Computed values

Within r²SCAN+rVV10, Mo(CO)6 adsorbed on a full inhibitor layer of butylphosphonic acid (bound by BuPO3H2 → PC4H10O3* + ½ H2; 5.4 per nm²), less one molecule per cell, on bare W(110) (1.48 nm² cell) (remark: not checked against measurements; the reference layer relaxed to a lower form) is found to have a molecular adsorption energy (negative if bound) of -0.54 eV.
Within DFT (r2SCAN), an O atom (bonded to 3 In; 2.63 Å from the defect) at an O vacancy holding one H (charge +1; as H on metal; the missing O was bonded to 1 In, 1 Ga and 1 Zn; nearest metals Ga at 1.8 Å, In at 2.1 Å, Zn at 2.4 Å, In at 3.2 Å and Zn at 3.3 Å) in non-crystalline In–Ga–Zn oxide with [In]:[Ga]:[Zn] = 4:2:3 (remark: such values missed their lab check; a learned potential made the glass) is found to have a quadrupole coupling C_Q of ¹⁷O of 4.73 MHz and a field-gradient asymmetry η of 0.68.
Within HSE06 on r²SCAN geometries, an O atom (neighbours Ga at 1.79 Å (which has 3 O), Zn at 1.91 Å (4 O), Zn at 2.07 Å (4 O); 1.72 Å from the defect) at an O vacancy holding one H (charge 0; as H on metal; the missing O was bonded to 2 Ga and 1 Zn; nearest metals Zn at 1.6 Å, Ga at 1.9 Å, Ga at 2.2 Å, Zn at 3.3 Å and Zn at 3.6 Å) in amorphous Ga-Zn mixed oxide with a molar Ga-to-Zn ratio of 2:1 (remark: a learned potential made the glass; this form is never the stable one in HSE06) is found to have a net s spin on the atom (in its PAW sphere) of 0.004 electrons and a net p spin on the atom (in its PAW sphere) of 0.095 electrons.
Within RPBE//rev-vdW-DF2, the reaction MoCl5* → MoCl4* + Cl* on Mo(110) precovered with 3.6 CH3 per nm² (1.12 nm² cell) (remark: the saddle has no imaginary mode on a rigid slab; the layer rearranges into a higher form than its reference, and a lower one may exist; the clean surface's value is doubtful) is found to have an energy of the transition state less that on the clean surface, both relative to the gas of 0.53 eV.
Within ωB97M-V/SMD//B3LYP-D4, the aqueous cleavage of the Si-O bond of Si(C2H5)(OH)2-OSiH3 (a cluster model of a low-k film or a silane's monolayer) by H3PO4 (3 additional explicit water molecules, 1 M etchant, associative mechanism) (remark: this method missed its lab check) is found to have a Gibbs energy of the reactant complex relative to the separated reactants (25 °C) of 19.1 kJ/mol, a Gibbs energy of the first transition state relative to the separated reactants (Si-O forms and H transfer, 25 °C) of 74.6 kJ/mol, a Gibbs energy of the intermediate relative to the separated reactants (adduct, 25 °C) of 56.0 kJ/mol, a Gibbs energy of the second transition state relative to the separated reactants (Si-O breaks and 3 H transfers, 25 °C) of 83.0 kJ/mol and a Gibbs energy of the product complex relative to the separated reactants (25 °C) of 37.5 kJ/mol.
Within transition-state theory on rev-vdW-DF2//r²SCAN+rVV10, the reaction O-[C3H9Si]* + Hf(NMe2)4 → O-Hf(NMe2)3* + [C3H9Si]NMe2 (Hf(NMe2)4 = tetrakis(dimethylamido)hafnium) at a full inhibitor layer of (dimethylamino)trimethylsilane (bound by SiMe3(NMe2) + H* → SiC3H9* + C2H7N; 2.7 per nm²) on amorphous WO3 with 4.1 OH per nm² (a model of tungsten's native oxide) (1.46 nm² cell, gas at 10 Pa) (remark: not checked against measurements; a lower path may exist; a surface atom is drawn up, over an unknown barrier; an unconfirmed saddle; one patch of a glass that a learned potential made; with estimated vibrations) is found to have a Arrhenius activation energy of the reaction from the adsorbed state (250 °C) of 2.45 eV, a log10 of the rate constant of the reaction from the adsorbed state in s⁻¹ (250 °C) of -14.1, a log10 of the reverse rate constant in s⁻¹ (250 °C) of 1.6 and a log10 of the reaction probability per collision (250 °C) of -28.8.
The reaction C2H3O2* + H2O → AcOH + OH* at a full inhibitor layer of acetic acid (bound by AcOH + OH* → C2H3O2* + H2O; 3.9 per nm²) on a-Ta2O5 slab with 4.7 surface OH per nm² (cell footprint 1.27 nm², gas pressure set to 10 Pa) was studied in transition-state theory on optB88-vdW//r²SCAN+rVV10 (remark: r2SCAN+rVV10 missed its lab check on layers' densities and losses; one patch of a glass that a learned potential made; the reference surface relaxed to a lower form; the slab has a lower form), where its Arrhenius activation energy of desorption of the gaseous product (250 °C) equals 1.41 eV, its log10 of the rate constant of desorption of the gaseous product in s⁻¹ (250 °C) equals 4.3 and its log10 of the reaction probability per collision (250 °C) equals -4.8.
Within r²SCAN+rVV10, an unsupported (010) nanosheet comprising 6 cationic layers of orthorhombic Pca21-ZrO2 (polar c axis, coverage of 4 H2O per 27 Å² on each face) (remark: not checked against measurements; some molecules are loosely bound and turn easily; sensitive to the arrangement of H; the k-mesh can miss a band edge) is found to have an ionisation energy (face with the higher vacuum level) of 7.75 eV, an ionisation energy (face with the lower vacuum level) of 6.29 eV, an electron affinity (face with the higher vacuum level) of 3.30 eV, an electron affinity (face with the lower vacuum level) of 1.84 eV and a theoretical band gap (counting any surface states) of 4.45 eV.
adsorbed HI on N/Ti-terminated TiN(100) was studied in detailed balance with unit sticking on optB88-vdW//rev-vdW-DF2 (remark: the same calculation in rev-vdW-DF2 missed its lab check on binding energies), where its log10 of the desorption rate constant in s⁻¹ (200 °C) equals 10.5, its log10 of the desorption rate constant in s⁻¹ (300 °C) equals 11.2 and its log10 of the desorption rate constant in s⁻¹ (400 °C) equals 11.6.
[Sc(OH)(H2O)5]²⁺(aq) ⇌ [Sc(OH)2(H2O)4]⁺(aq) + H⁺(aq) was studied in PBE0-D3(BJ)/SMD//B3LYP-D4 with 12 explicit outer waters (remark: the same calculation in ωB97M-V/SMD missed its lab check; the method's mean absolute error on like measurements is 2.2 log units), where its pKa at 25 °C equals 5.4.
Within LC-ωPBE-D3(BJ)/SMD//B3LYP-D4 with no outer waters, the aqueous conversion of [Si(C2H4NO2)(OH)3] (trigonal bipyramidal, singlet, ligand bound by 1 O on N and 1 carbonyl O, protonated at amide N) to [Si(C2H4NO2)(OH)3] (tetrahedral, singlet, ligand bound by 1 O on N, protonated at amide N) (ligand, in any protonation state: acetohydroxamate) (remark: not checked against measurements) is found to have a standard Gibbs energy change at 25 °C of 8.6 kJ/mol.
Within r²SCAN (VASP), Pb on Ru's site at the intrinsic stacking fault on (111) in Ru in Fm-3m (relative to its site in the bulk) (remark: not checked against measurements; the reference site may not be converged) is found to have a site energy (1.1 Å from the fault's middle, in hexagonal stacking) of 1.026 eV, a site energy (3.2 Å from the fault's middle, in cubic stacking) of 0.290 eV, a site energy (5.4 Å from the fault's middle, in cubic stacking) of -0.072 eV and a site energy (9.8 Å from the fault's middle, in cubic stacking) of -0.058 eV.
The reaction aniline → NHPh* + H* (by N-H scission) on bare RuO2(110) (1.18 nm² cell) was studied in r²SCAN+rVV10 (remark: r2SCAN+rVV10's magnetism here may be an artefact), where its Bader charge of the reacting Ru atom at the transition state equals 1.79 e, its Bader charge of the reacting O atom at the transition state equals -1.01 e, its Bader charge of the reacting N atom at the transition state equals -1.16 e and its Bader charge of the reacting H atom at the transition state equals 0.57 e.
Within PBE0-D3(BJ), the gas-phase reaction Zr(OEt)4 + H2S → Zr(OEt)3(SH) + EtOH (remark: not checked against measurements; the saddle lies below the separated products; the barrier from the reactants' complex may be much higher) is found to have an activation enthalpy at 298 K (one step, from separated reactants) of -1.2 kJ/mol and an activation entropy at 298 K and 1 bar (one step, from separated reactants) of -160 J/(mol K).
the aqueous cleavage of the Ge-Ge bond of GeH(GeH3)2-GeH3 (a cluster model of germanium) by OH⁻ (3 further explicit waters, etchant at 1 mol/L, direct path with no adduct) was studied in ωB97M-V/SMD//B3LYP-D4 (remark: this method missed its lab check; no saddle was found, so a constrained structure stands in for it), where its electronic energy of the first transition state relative to the separated reactants (Ge-O forms and Ge-Ge breaks) equals 42.5 kJ/mol.
the gas-phase dissociative electron attachment e⁻ + CuCl(CNMe) → CuCl + CNMe⁻ (as loosely held pieces) (CNMe: methyl isocyanide) was studied in B2GP-PLYP-D3(BJ)//ωB97X-D3(BJ) (remark: not checked against measurements), where its thermochemical threshold energy at 0 K equals 2.60 eV.